CrMn2O6 [C2/m], double counting: following, kelvin: 600 by PBEsol+DMFT at 600 K, paramagnetic → paramagnet's gap by DMFT 0.0 eV, paramagnet's largest lasting local moment along one axis by DMFT 2.9 μB, largest instantaneous local moment along one axis by DMFT 3.10 μB